Computed values

With RPBE, we obtain for the (100) surface of NdNi4In (F-43m) (remark: on (100), with the saddle 0.02 eV below the gas) an activation barrier E$_a$ for dissociating gaseous CO on the surface, calculated with the RPBE functional of 0.00 eV.